Computed values

formula; symmetry; case; theory; remark; result
amorphous In-Ga-Zn oxide (In:Ga:Zn = 10:1:1); -; "In atom (bonded to 5 O; 3.61 Å from the defect) at an O vacancy (charge 0; the missing O was bonded to 3 In; nearest metals In at 1.3 Å, In at 1.9 Å, In at 2.5 Å, In at 3.6 Å and In at 3.6 Å)"; r2SCAN; "such values missed their lab check, which had only other elements; a learned potential made the glass; includes a lasting rearrangement of the glass"; "¹¹⁵In NMR quadrupolar coupling parameter C_Q -242 MHz; electric field gradient asymmetry parameter 0.39"
free pair of neutral nitrogen and bromine atoms; -; lowest state found, head-on (180° c.m. scattering), c.m. energies; scalar-relativistic r2SCAN; not checked against measurements; "minimum interatomic separation R_min in a collision at 1000 eV 0.3986 Å; minimum interatomic separation R_min in a collision at 3000 eV 0.2519 Å"
TiAlN2; I4_1/amd, no. 141; migration of the Si interstitial, atomically ordered alloy; r2SCAN; -; "QTAIM charge of Si in the ground-state configuration 1.57 e; magnetic moment of the silicon atom in the minimum-energy configuration 0.0 Bohr magnetons; relaxation volume Ω_rel of the lowest-energy state 21.5 Å3; nearest silicon-nitrogen separation in the lowest-energy state 1.74 Å; nearest silicon-aluminum separation in the lowest-energy state 2.06 Å"
In2O3 with an amorphous structure; -; hydroxyl's O at interstitial H (charge +1); LAK ΔSCF on r2SCAN geometries; "a learned potential made the glass; without the cell's charged background, about 0.2 eV higher per unit of positive charge; some sites aren't minima in HSE06; some sites include a lasting rearrangement of the glass"; "mean O 1s core-level binding-energy shift over 16 sites (relative to the O mean in the defect-free film) 1.78 eV; Eb(O 1s, lowest of 16 sites) − Eb(O 1s, defect-free film mean) 1.06 eV; O 1s chemical shift with respect to the average O 1s binding energy in the defect-free film, highest of 16 sites 2.54 eV; average O 1s chemical shift for oxygen bonded to 2 In (4 sites, relative to the mean oxygen binding energy in the defect-free film) 1.54 eV; average O 1s chemical shift for oxygen bonded to 3 In (11 sites, relative to the mean oxygen binding energy in the defect-free film) 1.87 eV"
β-Si3N4(0001) with 6.0 NH2 and 6.0 NH per nm²; -; band of the antisymmetric N-H stretch of weakly hydrogen-bonded NH2 bonded to Si (2 modes per cell) at the reacting site before the step N-H* + SiMe3Cl → N-SiMe2Cl* + CH4, 1.5 nm² cell; PBEsol; -; average length of the bonds undergoing the stretching vibration 1.023 Å
O vacancy near the interface of m-HfO2(001) on a-SiO2; -; a-SiO2 side, 0.6 Å from interface 1, local coordination 1 Hf + 1 Si; r2SCAN; "one site in one model; shallow levels aren't counted"; "favoured charge state with the Fermi level at the valence band edge of monoclinic HfO2 2 e; stable charge state at EF = E_CBM of monoclinic HfO2 0.00 e"
*BN(C(CH3)(NCH3))(CH3) dissociation to *Me-amd + *B on Ru(10-15); -; Me-amd: N,N'-dimethylacetamidinate; rev-vdW-DF2; not checked against measurements; ΔE_rxn (species adsorbed separately) 0.06 eV
4H-SiC; P6_3mc, no. 186; B-F pair (B_Si–F_C), lowest-energy configuration for each charge state; r2SCAN; not checked against measurements; "lowest eigenvalue of the elastic dipole tensor in charge state 0 (positive for lattice expansion) -18.3 eV; median of the three elastic dipole tensor eigenvalues for the defect with charge 0 (positive when the crystal tends to expand) 6.0 eV; P1 in the 0 charge state (elastic dipole principal values ordered P1 ≥ P2 ≥ P3, positive for dilatation of the crystal) 7.7 eV"
bare W(110) slab; -; "bis(cyclopentadienyl)dihydridomolybdenum adsorbed on a full inhibitor layer of bis(dimethylamino)dimethylsilane (bound by SiMe2(NMe2)2 → SiC4H12N* + C2H6N*; 1.3 per nm²), surface cell area 1.48 nm²"; transition-state theory on optB88-vdW//r2SCAN+rVV10; "not checked against measurements; with estimated vibrations"; "Arrhenius activation energy for molecular desorption (250 °C) 0.70 eV; lg(k_des/s⁻¹), molecular desorption, T = 150 °C 8.6; lg(k_des/s⁻¹), molecular desorption, T = 250 °C 10.3; lg(k_des/s⁻¹), molecular desorption, T = 350 °C 11.3"
gas-phase reaction FeCp2 + NH3 → FeCp(NH2) + CpH; -; -; transition-state theory on CCSD(T)//PBE0-D3(BJ); "not checked against measurements; a large T1 diagnostic; the products need a change of spin; the barrier from the reactants' complex may be much higher"; "common logarithm of the pseudo-unimolecular rate constant in s⁻¹ at 200 °C with the co-reactant at 100 Pa -26.8; common logarithm of the pseudo-unimolecular rate constant in s⁻¹ at 300 °C with the co-reactant at 100 Pa -21.4; common logarithm of the pseudo-unimolecular rate constant in s⁻¹ at 400 °C with the co-reactant at 100 Pa -17.6"
free pair of neutral chromium and iridium atoms; -; vs. Ecm, classical scattering on the repulsive part of V(r), lowest state found; scalar-relativistic LDA; not checked against measurements; "MTCS at 100 eV 3.93 Å²; MTCS at 300 eV 2.64 Å²; MTCS at 1000 eV 1.54 Å²; MTCS at 3000 eV 0.850 Å²"
free pair of neutral argon and arsenic atoms; -; lowest state identified, negative values mean the arsenic end is negative; scalar-relativistic r2SCAN; -; "dipole moment at a separation of 0.5 Å -1.07 D; dipole moment at a separation of 0.6 Å -1.72 D; dipole moment at a separation of 0.7 Å -1.81 D; dipole moment at a separation of 0.8 Å -1.90 D; dipole moment at a separation of 0.9 Å -3.22 D; dipole moment at a separation of 1 Å -3.45 D"
Cl atom elimination from PtCl2(CO) upon gas-phase electron capture to leave the PtCl(CO)⁻ anion; -; -; r2SCAN-D4//ωB97X-D3(BJ); not checked against measurements; minimum energy thermochemically required for the reaction at 0 K -0.88 eV
silanol-terminated SiO2 (α-cristobalite, (101) face) with 4.9 single ≡Si–OH sites per nm²; -; "C atom (in C6H17N2OZr; bonded to 3 H and C; one of 2 alike) of the adsorbed product of the step O-Zr(NEtMe)3* + H2O → O-Zr(NEtMe)2(OH)* + HNEtMe (earlier: Zr(NEtMe)4 binds at O-H and loses NEtMe as HNEtMe), adsorption density 0.61 nm⁻²"; r2SCAN ΔSCF on r2SCAN+rVV10 geometries; "its lab check passed, but had no case like this; the product may have lower forms"; EB(C 1s) (adsorbate-free surface E_vac = 0, calibrated to one experimental line) 289.72 eV
OH(ads) → H(ads) + O(ads) on Rh(111) with 11.9 O atoms per nm² preadsorbed; -; supercell area of 1.01 nm²; harmonic transition-state theory on optB88-vdW//rev-vdW-DF2; the same calculation in rev-vdW-DF2 missed its lab check on clean surfaces' barriers; "log10 kf(200 °C) in s⁻¹ -1.9; log10 kf(300 °C) in s⁻¹ 0.7; log10 kf(400 °C) in s⁻¹ 2.6; log10 of the site-normalized backward rate constant in s⁻¹ at unit coverages, 300 °C 5.9"
Ba2PdP3; P2_1/c, no. 14; r2SCAN-optimized geometry with lattice parameters a < b < c; PBEsol + Boltzmann transport with a constant mean free path; "not checked against measurements; without dispersion, so weakly bound layers or chains may lie too far apart"; "transverse ordinary magnetoresistance Δρ/ρ0 (three-axis mean, B × mean free path = 100 T·nm) 4.3 %; transverse ordinary magnetoresistance Δρ/ρ0 (three-axis mean, B × mean free path = 1000 T·nm) 89 %; ordinary (orbital) longitudinal magnetoresistance averaged over three axes at a field–mean-free-path product of 100 T nm 2.7 %; ordinary (orbital) longitudinal magnetoresistance averaged over three axes at a field–mean-free-path product of 1000 T nm 42 %"
F/Si(100)-(2×1) with F-Si-Si-F dimers; -; etch step (*Si)2(*SiF)Si• + CH2F2(g) → (*Si)2(*SiF)SiF + CH2F(g) (the dangling bond taking F from CH2F2), cell area 1.18 nm²; RPBE//r2SCAN+rVV10; "r2SCAN+rVV10 missed its lab check on barriers; semilocal DFT tends to lower or remove radicals' barriers"; "intrinsic activation barrier (referenced to the adsorbed reactants) 0.81 eV; transition state energy ETS referenced to the free reactants 0.90 eV; backward barrier from the surface-bound products 1.17 eV; overall energy barrier (largest increase from any state to a subsequent one, including desorption) 0.90 eV"
5-atom molybdenum cluster supported on bare β-Mo2N(001); -; prior to any reaction with the substrate; PBEsol; the same calculation in r2SCAN+rVV10 missed its lab check; energy of the heaped or upright form less the flat-lying form 0.06 eV
free pair of neutral cobalt and gold atoms; -; lowest-energy spin-unrestricted solution found; scalar-relativistic Hartree-Fock; unlike r2SCAN's; "net number of unpaired electrons at 1.3 Å 4; net number of unpaired electrons at 1.4 Å 4; net number of unpaired electrons at 1.5 Å 4; net number of unpaired electrons at 1.6 Å 4; net number of unpaired electrons at 1.8 Å 4; net number of unpaired electrons at 2 Å 4"
hydroxylated wurtzite ZnO(0001), with 5.6 bridging OH per nm²; -; reaction O-H* + GaCl3 → O-GaCl2* + HCl (first ligand exchange), 1.08 nm² cell; ωB97M-V//r2SCAN+rVV10; "not checked against measurements; the polar slab has an unscreened field"; "adsorption energy prior to reaction, negative for binding -3.05 eV; reaction energy ΔE, separated reactants → separated products -1.40 eV; pre-desorption reaction energy, from separated reactants to adsorbed products -1.88 eV; desorption energy of the volatile product 0.48 eV"
free pair of neutral copper and selenium atoms; -; lowest-energy spin-unrestricted solution found; scalar-relativistic r2SCAN; -; "net number of unpaired electrons at 0.6 Å 1; net number of unpaired electrons at 0.7 Å 1; net number of unpaired electrons at 0.8 Å 1; net number of unpaired electrons at 0.9 Å 1; net number of unpaired electrons at 1 Å 1; net number of unpaired electrons at 1.1 Å 1"
gaseous Ir(C5Me5)(cod); -; name: (1,5-cyclooctadiene)(pentamethylcyclopentadienyl)iridium; r2SCAN-D4//ωB97X-D3(BJ); not checked against measurements; "vertical ionization energy 6.40 eV; adiabatic IE 6.06 eV"
Ga2Se3 monolayer in the α-In2Se3 structural family; -; -4% equibiaxial strain, relaxation seeded with a polar structure, top/bottom metal coordination 6/4; r2SCAN+rVV10; not checked against measurements; "shortest Ga–Se bond length for 4-coordinate Ga 2.32 Å; max d(Ga-Se) for CN(Ga) = 4 2.41 Å; shortest Ga–Se bond length for 6-coordinate Ga 2.46 Å; max d(Ga-Se) for CN(Ga) = 6 2.65 Å"
TaC; Fm-3m, no. 225; migration of the N interstitial, in 1 bar NH3 + 1 bar H2, dilute limit assumed, compound phases excluded; PBEsol + harmonic transition-state theory on rescaled r2SCAN geometries and vibrations; not checked against measurements; "log₁₀[Φ/(atoms m⁻¹ s⁻¹)] at 100 °C -54.2; log₁₀[Φ/(atoms m⁻¹ s⁻¹)] at 400 °C -19.4; log₁₀[Φ/(atoms m⁻¹ s⁻¹)] at 800 °C -3.1"
SiClCH2CHCH2 adsorbed on RhSi(011) (MnP type, b < a < c setting) with Si termination; -; -; rev-vdW-DF2; -; "net Bader charge of the adsorbate -0.22 e; work-function difference between the surface with and without the adsorbate, one adsorbate per 1.58 nm² -0.21 eV; maximum harmonic vibrational wavenumber of the adsorbate 3024 cm⁻¹"
H atom transfer from adsorbed CH3CHCH3 to the Al-terminated Al3Ti(110) surface, leaving CH3CCH3*; -; -; harmonic transition-state theory on r2SCAN+rVV10//rev-vdW-DF2; the same calculation in rev-vdW-DF2 missed its lab check on barriers; "log10 kf(200 °C) in s⁻¹ -0.9; log10 kf(300 °C) in s⁻¹ 1.4; log10 kf(400 °C) in s⁻¹ 3.1; log10 of the site-normalized backward rate constant in s⁻¹ at unit coverages, 300 °C 5.1"
antipolar orthorhombic (Pbca) Hf0.5Zr0.5O2 with Gd on 6.25% of the cation sites and compensating vacancies on 1.56% of the O sites; -; clamped to the polar phase's (111) plane at 0% biaxial strain, in its own lowest orientation, one quasi-random Hf15Zr15Gd2O63 cell; r2SCAN+rVV10; -; "effective number of nearest neighbors of O 3.4; mean bond length of oxygen atoms 2.144 Å"
wurtzite GaN; P63mc; B on Ga's site next to a vacancy of Ga, charge -1, spin 1, about C1 symmetry, nucleus: Ga with 4 N at 1.93 to 1.99 Å, 1.99 Å from the atom with the most spin; r2SCAN on HSE06 geometries; -; "⁶⁹Ga quadrupole coupling constant 16.9 MHz; spin density integrated over the atom's Voronoi cell -0.009 electrons"
TiSi2; Fddd; dissolved Mg, rich limits set by the pure elements or spontaneous vacancies, ignoring other compounds; r2SCAN; this method missed its lab check; "activation energy for Si-vacancy-mediated diffusion at equilibrium under Ti-rich conditions, referenced to the most stable site 2.33 eV; equilibrium activation energy for diffusion by the Si vacancy mechanism, relative to its most stable site (Si-rich limit) 3.21 eV"
amorphous indium-zinc oxide (1:1 In:Zn); -; "O atom (bonded to 3 In and 1 Zn; 2.08 Å from the defect) at interstitial H (charge -1; as a hydroxyl; nearest metals Zn at 2.7 Å, In at 2.7 Å, In at 2.8 Å, Zn at 2.8 Å and In at 3.0 Å)"; HSE06 on r2SCAN geometries; "such values missed their lab check; a learned potential made the glass; it may ionize in a larger cell; metals trap two of the electrons, and in HSE06 such forms are almost never as stable as charge +1; includes a lasting rearrangement of the glass"; nuclear quadrupole coupling constant C_Q of ¹⁷O 1.99 MHz
GaN:Ca,Hf (25 and 25 cat%, respectively), layered hexagonal structure with the layers fixed flat; -; fully relaxed Ga24Ca12Hf12N48 supercell, one special quasi-random structure; r2SCAN+rVV10; not checked against measurements; "unit-cell dimension a 3.600 Å; cell parameter c 4.670 Å"
monoclinic HfO2; -; Mo incorporated on the Hf sublattice (Mo_Hf), charge +1, spin 1/2, about C1 symmetry, nucleus: Hf with 7 O at 2.04 to 2.28 Å, 3.4 Å from the atom with the most spin; HSE06; -; "spin density integrated over the atom's Voronoi cell 0.004 electrons; integrated d spin density inside the atomic PAW sphere 0.003 electrons"